Simulation summary

## Ru (P63/mmc), Ru vacancy at the top of the slip by 1/3[-12-10] on (10-10)
r2SCAN results
relaxation volume (far from the fault): -4.1 Å³

## HfO2 (Pca2_1), F_i, in the lowest form on its migration path
r2SCAN results
remark: not checked against measurements
relaxation volume (charge -1, Fermi level at the valence band top): 6.4 Å³
relaxation volume (charge -1, Fermi level at the conduction band bottom): 4.6 Å³

## zinc-blende SiGe (F-43m), Co on Si's site, an ordered alloy, in its lowest form at each charge
r2SCAN results
remark: not checked against measurements
relaxation volume (charge -1, Fermi level at the valence band top): -2.9 Å³
relaxation volume (charge -1, Fermi level at the conduction band bottom): -0.1 Å³
slope of the formation energy with tensile biaxial strain in the (001) plane (charge -1, Fermi level at the valence band top, minimum over orientations): 1 meV/%
slope of the formation energy with tensile biaxial strain in the (001) plane (charge -1, Fermi level at the valence band top, maximum over orientations): 57 meV/%
slope of the formation energy with tensile strain under uniaxial stress along [110] (charge -1, Fermi level at the valence band top, minimum over orientations): 0 meV/%
slope of the formation energy with tensile strain under uniaxial stress along [110] (charge -1, Fermi level at the valence band top, maximum over orientations): 28 meV/%

## BN (F-43m), Cu on B's site, in its lowest form at each charge
HSE06 results
remark: not checked against measurements
relaxation volume (charge -2, Fermi level at the valence band top): 10.2 Å³
relaxation volume (charge -2, Fermi level at the conduction band bottom): 9.1 Å³
slope of the formation energy with tensile biaxial strain in the (001) plane (charge -2, Fermi level at the valence band top): -400 meV/%
slope of the formation energy with tensile strain under uniaxial stress along [110] (charge -2, Fermi level at the valence band top): -202 meV/%

## Pt, Sc_Pt
PBEsol results
remark: this method missed its lab check
relaxation volume: 1.8 Å³
slope of the formation energy with tensile biaxial strain in the (111) plane: -26 meV/%
slope of the formation energy with tensile strain under uniaxial stress along [100]: -6 meV/%

## beta-Si3N4 (P6_3/m), Ir_i, in its lowest form at each charge
DD-r2SCAN results
remark: not checked against measurements
relaxation volume (charge 0): 4.5 Å³

## CoSi2 (Fm-3m), Ir_Si
r2SCAN results
relaxation volume (192-site supercell): 4.2 Å³
distance from the defect atom to the nearest Co atom: 2.33 Å
Bader charge of the Ir defect atom: -0.59 e

## GaN, Pt_i, in its lowest form at each charge
r2SCAN results
remark: not checked against measurements
relaxation volume (charge 0): 23.1 Å³
slope of the formation energy with tensile biaxial strain in the (001) plane (charge 0): -478 meV/%
slope of the formation energy with tensile strain under uniaxial stress along [100] (charge 0, minimum over orientations): -194 meV/%
slope of the formation energy with tensile strain under uniaxial stress along [100] (charge 0, maximum over orientations): -97 meV/%